Simulation summary

[HSE06] Pb2Sn2HgS5 (#8), Cm ordering, 50% unlike pairs (remark: doubtful: it includes the strain energy of another functional's geometry): E − E(Cm order, 14% unlike pairs) = -2.758 meV per atom